With DFT-r2SCAN, we obtain for a Zn atom (bonded to 4 O; 2.71 Å from the defect) at an O vacancy holding one H (charge +1; as H on metal; the missing O was bonded to 1 Ga and 3 Zn; nearest metals Zn at 1.7 Å, Zn at 2.1 Å, Ga at 2.7 Å, Zn at 2.7 Å and Ga at 3.5 Å) in amorphous In-Ga-Zn oxide (In:Ga:Zn = 1:3:6) (remark: not checked against measurements; a learned potential made the glass; without the cell's charged background, about 0.2 eV higher per unit of positive charge; with the core hole its sign may differ) a Zn 1s binding energy shift in the initial-state approximation, relative to the Zn mean in the pristine film of 0.41 eV and an initial-state Zn 1s core-level binding energy shift relative to the same atom in the defect-free structure of 0.16 eV.

With DFT-r2SCAN, we obtain for a Zn atom (bonded to 4 O; 2.18 Å from the defect) at an O vacancy (charge +2; the missing O was bonded to 1 In, 1 Ga and 2 Zn; nearest metals Zn at 2.2 Å, Ga at 2.3 Å, Zn at 2.4 Å, In at 2.6 Å and Zn at 3.4 Å) in a-In–Ga–Zn–O with cation ratio In:Ga:Zn = 2:1:3 (remark: not checked against measurements; a learned potential made the glass; without the cell's charged background, about 0.2 eV higher per unit of positive charge; with the core hole its sign may differ) a Zn 1s binding energy shift in the initial-state approximation, relative to the Zn mean in the pristine film of -0.34 eV and an initial-state Zn 1s core-level binding energy shift relative to the same atom in the defect-free structure of 0.10 eV.

Calculations on a Zn atom (with a share of the trapped electrons; neighbours O at 1.93, 2.05 and 2.25 Å; nearest metal Zn at 2.44 Å; 1.53 Å from the defect) at an O vacancy (charge 0; the missing O was bonded to 1 In and 3 Zn; nearest metals Zn at 1.5 Å, Zn at 2.0 Å, Zn at 2.4 Å, In at 2.5 Å and Zn at 3.1 Å) in amorphous In-Zn oxide (In:Zn = 1:5) with DFT-r2SCAN (remark: not checked against measurements; a learned potential made the glass; with the core hole its sign may differ) yield a Zn 1s binding energy shift in the initial-state approximation, relative to the Zn mean in the pristine film of 0.87 eV and an initial-state Zn 1s core-level binding energy shift relative to the same atom in the defect-free structure of 0.99 eV.

Calculations on a Zn atom (bonded to 4 O; 3.87 Å from the defect) at an O vacancy holding two H (charge 0; as two H on metals; the missing O was bonded to 4 Zn; nearest metals Zn at 1.6 Å, Zn at 1.8 Å, Zn at 2.3 Å, Zn at 2.6 Å and Zn at 3.4 Å) in gallium zinc oxide (amorphous, 1 Ga per 2 Zn) with DFT-r2SCAN (remark: not checked against measurements; a learned potential made the glass; with the core hole its sign may differ) yield a Zn 1s binding energy shift in the initial-state approximation, relative to the Zn mean in the pristine film of -0.32 eV and an initial-state Zn 1s core-level binding energy shift relative to the same atom in the defect-free structure of -0.48 eV.